Computed values

When the reaction Ru(acac)2(CO)2* + O* → Ru(acac)(CO)2* + CH3C(O)2CHC(CH3)O* on Ru(10-11) (acac: acetylacetonate) is calculated with rev-vdW-DF2 (remark: the saddle is only one stage's, and another may be higher; the barrier may be far too high, as the path may not begin at the reactant's lowest pose; DFT didn't follow the whole path), the ruthenium-oxygen distance in the activated complex (bond being broken) is 2.87 angstrom, the d(C–O) at the transition state for the incipient bond is 1.44 angstrom, the magnitude of the TS imaginary frequency with the slab atoms held fixed is 105 cm-1, the Q_ads^TS (Bader, net) is -2.42 e and the ZPE correction to E_a,fwd is 0.05 eV.

We ran RPBE-D3//r2SCAN+rVV10 on WF6 adsorbed on 4H-SiC(000-1), with one H on each top C atom (coverage 1.02 per nm², intact) (remark: not checked against measurements; the gap nearly closes, so it's sensitive to the cell and method) and found that its E_slab+ads − E_slab − E_ads,free is -0.52 eV.

We ran optB88-vdW//rev-vdW-DF2 on the reaction Al(C2H5)* → Al* + C2H5* on Al-terminated Al3Ti(110) precovered with 10.7 C per nm² (1.4 nm² cell) (remark: the same calculation in rev-vdW-DF2 missed its lab check on clean surfaces' barriers; the surface itself rearranges; the layer rearranges into a lower form than its reference; the layer has a lower arrangement that the search missed; may include a further rebuilding of the surface) and found that its E_TS − E(separately adsorbed products) is 0.72 eV.

When the reaction SiH2Br2* → SiH2Br* + Br* on Sc/Si-terminated ScSi(010) (axes c < a < b) is calculated with optB88-vdW//rev-vdW-DF2 (remark: not checked against measurements; an adsorbate has partly split; a bond is so stretched that an adsorbate may be little more than its pieces), the reaction energy for separately adsorbed reactants and products is -0.70 eV.

We ran r2SCAN on HSE06 geometries on Al on Sn's site next to Al on Sn's site in rutile SnO2 in P42/mnm (charge 0, spin 1, about C1 symmetry, nucleus: Al with 6 O at 1.87 to 2.17 Å, part of the defect, 2.17 Å from the atom with the most spin) (remark: the isotropic part lacks core polarization) and found that its ²⁷Al isotropic hyperfine coupling constant is -6.03 MHz and its ²⁷Al anisotropic hyperfine constant b (A∥ = a + 2b) is 0.41 MHz.

We ran r2SCAN on HSE06 geometries on C on Si's site next to In on Si's site in diamond cubic Si in Fd-3m (charge 0, spin 1/2, about Cs symmetry, nucleus: Si with 3 Si at 2.33 to 2.35 Å and 1 In at 2.56 Å, 4.05 Å from the atom with the most spin) (remark: the cell is far too small for this state; the isotropic part lacks core polarization) and found that its ²⁹Si Fermi contact term is 1.68 MHz and its A_dip(²⁹Si) (A∥ = A_iso + 2A_dip) is -1.59 MHz.

When antipolar orthorhombic (Pbca) Hf0.5Zr0.5O2 with La on 6.25% of the cation sites, compensating vacancies on 1.56% of the O sites and uncompensated vacancies on 1.56% of the O sites (stress-free, one quasi-random Hf15Zr15La2O62 cell) is calculated with HSE06 on r2SCAN+rVV10 geometries (remark: not checked against measurements), the theoretical band gap (counting any defect levels) is 1.1 eV.

When wurtzite AlN with 4.17% Ca and 4.17% Sn on the cation sublattice (stress-free, one Al₄₄Ca₂Sn₂N₄₈ SQS, homogeneous ferroelectric reversal along the path through the layered-hexagonal nonpolar reference) is calculated with r2SCAN+rVV10 (remark: this method missed its lab check; real films switch at far lower fields), the intrinsic coercive field for forward switching, from the steepest slope of the energy path is 30.2 MV/cm and the ideal coercive field from the steepest point of the switching energy profile, backward is 30.6 MV/cm.

We ran PBEsol ΔSCF on HSE06 geometries on a C atom (bonded to 1 O at 1.42 Å and 3 Si at 1.89 to 1.95 Å; 3.2 Å from the defect's centre; 0.8 Å into the 4H-SiC from the interface at the C face (000-1) of 4H-SiC) at interstitial H (charge +1; 0.2 Å into the amorphous SiO2 from the interface at the C face (000-1) of 4H-SiC) in a stack of nitrided SiO₂ film on the polar 4H-SiC surfaces (remark: atoms' shifts narrowly missed their lab check; one small model of the interface) and found that its C 1s binding energy minus its average over interior sites of the 4H-SiC without the defect is 2.73 eV, its C 1s core-level shift in the initial-state approximation, relative to the average for atoms inside the 4H-SiC in the absence of the defect is 2.52 eV and its core-hole screening component of the carbon 1s XPS shift from the mean peak position inside the 4H-SiC without the defect is 0.21 eV.

When O_i point defect near the interface of a-Al₂O₃ on a-In₃GaZn₂O₈ (2.9 Å into the amorphous Al2O3 from interface 2, bonded to 2 Al + 1 In at charge +2, bonded to 2 Al + 1 Zn at charge -2, Fermi level at the VBM of amorphous In3GaZn2O8, against O2 molecules) is calculated with HISS (remark: one site in one model; includes a wider rearrangement of the stack; not converged with the cell's size; its depth differs with its charge; not checked against measurements), the formation energy (q = -2) is 4.86 eV.

When the reaction SiI₂N(CH₃)₂* → N(CH₃)₂* + SiI₂* on Si/Ti-terminated C54-TiSi₂(131) (axes a < b < c) is calculated with harmonic transition-state theory on r2SCAN+rVV10//rev-vdW-DF2 (remark: the same calculation in rev-vdW-DF2 missed its lab check on barriers; an adsorbate has partly split; further bonds break past the saddle), the log10 k_f(200 °C) in s⁻¹ is 5.6, the log10 k_f(300 °C) in s⁻¹ is 7.1 and the log10 k_f(400 °C) in s⁻¹ is 8.1.

When a defect pair of a lanthanum substitutional on hafnium and an indium substitutional on hafnium in m-hafnium dioxide (charge -1, spin 1/2, about C1 symmetry, nucleus: O with 3 Hf at 2.05 to 2.13 Å, 2.74 Å from the atom with the most spin) is calculated with DD-PBE0 on HSE06 geometries (remark: this charge is never the stable one), the isotropic hyperfine interaction with the oxygen-17 nucleus is -4.10 MHz, the anisotropic part b of the ¹⁷O hyperfine interaction (A∥ = a_iso + 2b) is -3.53 MHz, the oxygen-17 quadrupole coupling constant (QCC) is 0.69 MHz and the site spin magnetisation (Voronoi-cell integration) is 0.019 electrons.

When an ordered monolayer of the carboxylic acid C19H38O2 (R-COOH → RCOO* + ½ H2, R = octadecyl) on tetragonal W₂N of β-Mo₂N type, bare (001) surface is calculated with r2SCAN+rVV10 on rev-vdW-DF2 geometries (remark: this kind of calculation missed its lab check), the grafting density σ with the lower energy per molecule (tested at 3.64 and 5.46) is 5.46 molecules/nm².

When vacancy-compensated Mg-doped Pca2₁ Hf₀.₂₅Zr₀.₇₅O₂, Mg on 6.25% of cation sites and vacancies on 3.12% of O sites (fully relaxed, single Zr₂₃Hf₇Mg₂O₆₂ SQS) is calculated with r2SCAN+rVV10, the effective number of nearest neighbors of Mg is 5.2, the mean bond distance of Mg to its bonded neighbours is 2.083 angstrom, the effective number of nearest neighbors of Zr is 6.6, the mean bond distance of Zr to its bonded neighbours is 2.137 angstrom, the effective number of nearest neighbors of Hf is 6.7 and the mean bond distance of Hf to its bonded neighbours is 2.132 angstrom.

When a C atom (bonded to H and 2 C; one of 4 alike) of intact adsorbed benzene on bare Ge(100) slab with p(2×2) dimer buckling (coverage = 0.78/nm2) is calculated with PBEsol ΔSCF on r2SCAN+rVV10 geometries, the C 1s binding energy (referenced to the vacuum level of the adsorbate-free surface, calibrated to one measured line) is 288.83 eV.

We ran r2SCAN+rVV10 on tungsten diselenide (WSe₂) in P6₃/mmc (2H, (0001)[11̄00] shear, all other stress components relaxed) and found that its gap between the layers (at 0% shear strain) is 3.254 Å, its gap between the layers (at 1.4% shear strain) is 3.256 Å, its gap between the layers (at 2.4% shear strain) is 3.264 Å, its gap between the layers (at 3% shear strain) is 3.270 Å, its gap between the layers (at 3.5% shear strain) is 3.272 Å and its gap between the layers (at 4.4% shear strain) is 3.289 Å.

When the elementary step Mo(CH₂CHCHCH₂)₃* → Mo(CH₂CHCHCH₂)₂(CH₂CHCCH₂)* + H* on H-covered Mo(110) with 11.4 preadsorbed H atoms per nm² (simulation cell of 1.75 nm² in the surface plane) is calculated with harmonic transition-state theory on optB88-vdW//rev-vdW-DF2 (remark: the same calculation in rev-vdW-DF2 missed its lab check on clean surfaces' barriers; may be too fast, as any rise to the separated fragments isn't counted), the log10 k_f(200 °C) in s⁻¹ is 7.7, the log10 k_f(300 °C) in s⁻¹ is 8.6, the log10 k_f(400 °C) in s⁻¹ is 9.3 and the log₁₀ of the reaction probability per gas-surface collision at 300 °C, without blocking by the layer is 0.0.

When (1,5-cyclooctadiene)(ethylcyclopentadienyl)iridium adsorbed on bare Ir(111) (not dissociated, surface concentration 0.63E14 cm-2) is calculated with vdW-DF2 (remark: the same calculation in r2SCAN+rVV10 missed its lab check; partly dissociated, with a bond stretched by over 18%), the E_slab+ads − E_slab − E_ads,free is -0.88 eV.

When the gas-phase dissociative electron attachment e⁻ + CoCl2(thf) → CoCl(thf) + Cl⁻ (thf: tetrahydrofuran) is calculated with B2GP-PLYP-D3(BJ)//ωB97X-D3(BJ) (remark: not checked against measurements; spin-contaminated), the thermochemical onset at 0 K is 0.18 eV.

We ran r2SCAN+rVV10//rev-vdW-DF2 on SiH3N(CH3)2 adsorbed on Co/Si-terminated CoSi(100) precovered with 1.9 (Cp) per nm² (1.56 nm² cell) (remark: the same calculation in rev-vdW-DF2 missed its lab check on clean surfaces; it may split as it lands; an adsorbed state may be short-lived; the slab's lower magnetic state isn't used; the clean surface's cell may differ in width) and found that its weakening of adsorption relative to the clean surface (positive if weaker) is 0.19 eV.

We ran r2SCAN+rVV10 on the band of the symmetric Si-Cl stretch of Cl bonded to Si (mixed with the Si-Si stretch of Si bonded to three Cl and Si; the highest in wavenumber of 3 such; one mode per cell) at the reacting site before the step O-H* + O-Si(SiCl3)Cl2* → (O)2Si(SiCl3)Cl* + HCl (earlier: Si2Cl6 binds at O-H and loses Cl as HCl; SiCl3 = trichlorosilyl) on amorphous InGaZnO₄ with 6.9 OH/nm² (lateral cell size 1.2 nm²) (remark: not checked against measurements; one small patch, and a learned potential made the glass) and found that its I_IR per cell (E ⊥ surface) is 4.1 km/mol.

We ran HISS + transition-state theory with a kT/h prefactor on a Si dangling bond backed by two Si and one Ge near the SiO₂/Si₀.₅Ge₀.₅(001) interface, with the Si₀.₅Ge₀.₅ strained to Si (0.8 Å into the Si0.5Ge0.5 from interface 2, total charge +1, reaction: Si-H + H on an anion → bare Si + H2) (remark: one path at one site in one model; the H2 is bound to the site; the same calculation in HSE06 missed its lab check) and found that its log10 k_−1 (k_−1 in s⁻¹, reverse step, ZPE-corrected) at 125 °C is 8.6 and its log10 k_−1 (k_−1 in s⁻¹, reverse step, ZPE-corrected) at 400 °C is 10.6.

When a defect pair of an oxygen monovacancy and a carbon substitutional on oxygen in β-gallia (charge -1, spin 1/2, on the O site with 3 Ga at a mean 1.91 Å and the O site with 4 Ga at a mean 2.01 Å, about Cs symmetry, nucleus: O with 3 Ga at 1.89 to 1.93 Å, 7.4 Å from the atom with the most spin) is calculated with DFT-HSE06 (remark: this charge is never the stable one), the isotropic hyperfine interaction with the oxygen-17 nucleus is -3.52 MHz, the anisotropic part b of the ¹⁷O hyperfine interaction (A∥ = a_iso + 2b) is -0.61 MHz, the oxygen-17 quadrupole coupling constant (QCC) is 5.48 MHz, the quadrupole asymmetry parameter is 0.24, the site spin magnetisation (Voronoi-cell integration) is 0.004 electrons and the atomic p spin population ρ_p (PAW sphere) is 0.003 electrons.

When the band of the O-H stretch of hydrogen-bonded OH bonded to Si (one mode per cell) at the reacting site after the step O-HfCl3* + H2S → O-HfCl2(SH)* + HCl (earlier: HfCl4 binds at O-H and loses Cl as HCl) on (101) surface of α-cristobalite SiO₂ with 4.9 Q³ silanols/nm² (lateral cell size 1.6 nm²) is calculated with r2SCAN+rVV10 (remark: such values missed their lab check in r2SCAN+rVV10; the product may have lower forms; rough for a hydrogen-bonded group), the 0→1 transition wavenumber (Morse oscillator estimate) is 3138 cm-1.